ilmenite-type NiMnO<sub>3</sub>, under biaxial strain of -2.4% in the (11-20) plane | PBE+U (remark: doubtful) | directional harmonic mean hole mass ⟨1/m<sub>h</sub>*⟩⁻¹: 1.390 m0
AlIn<sub>3</sub>O<sub>6</sub> (space group R3), under biaxial strain of -0.8% in the (0001) plane | GGA-PBE (remark: doubtful) | directional harmonic mean hole mass ⟨1/m<sub>h</sub>*⟩⁻¹: 1.642 m0
AlGa<sub>2</sub>Sc<sub>3</sub>N<sub>6</sub> (space group Cm), under biaxial strain of -0.8% in the (100) plane | GGA-PBEsol | directional harmonic mean hole mass ⟨1/m<sub>h</sub>*⟩⁻¹: 0.831 m0
TaPV<sub>2</sub>O<sub>10</sub> (space group Pm) | GGA-PBE | directional harmonic mean hole mass ⟨1/m<sub>h</sub>*⟩⁻¹: 4.416 m0
Zn<sub>4</sub>MgO<sub>5</sub> (space group I-4m2), under biaxial strain of +3% in the (110) plane | GGA-PBEsol | directional harmonic mean hole mass ⟨1/m<sub>h</sub>*⟩⁻¹: 0.516 m0 | strain energy: 5.766 meV per atom | average in-plane stress (σ<sub>xx</sub> + σ<sub>yy</sub>)/2 (tensile > 0): 2.546 GPa
Re<sub>2</sub>O<sub>4</sub>Cl<sub>5</sub> (space group P1), under biaxial strain of +1.5% in the (001) plane | rev-vdW-DF2 (remark: doubtful) | directional harmonic mean hole mass ⟨1/m<sub>h</sub>*⟩⁻¹: 6.173 m0
rock-salt LiCl (space group Fm-3m), +2% biaxial strain in the (001) plane | GGA-PBEsol (remark: doubtful) | directional harmonic mean hole mass ⟨1/m<sub>h</sub>*⟩⁻¹: 1.111 m0
BiSbSeTe<sub>2</sub>, 2D sheet, +3% in-plane uniaxial strain perpendicular to the shortest lattice vector | PW91 | directional harmonic mean hole mass ⟨1/m<sub>h</sub>*⟩⁻¹: 0.501 m0
scheelite-type NaO<sub>4</sub>I (space group I4<sub>1</sub>/a), under biaxial strain of +3% in the (001) plane | optB88-vdW (remark: doubtful) | directional harmonic mean hole mass ⟨1/m<sub>h</sub>*⟩⁻¹: 3.607 m0
Ge<sub>2</sub>COS (space group Cc), (001) in-plane biaxial strain of +1.5%, no out-of-plane cell relaxation | GGA-PBEsol | directional harmonic mean hole mass ⟨1/m<sub>h</sub>*⟩⁻¹: 1.563 m0
ZnMn<sub>2</sub>CdTe<sub>4</sub> (space group Cm) | PBE+U | directional harmonic mean hole mass ⟨1/m<sub>h</sub>*⟩⁻¹: 0.212 m0 | maximum site-projected spin moment: 4.553 μ_B
PdCs<sub>2</sub>F<sub>6</sub> (space group Fm-3m) | GGA-PBEsol (remark: doubtful) | directional harmonic mean hole mass ⟨1/m<sub>h</sub>*⟩⁻¹: 5.820 m0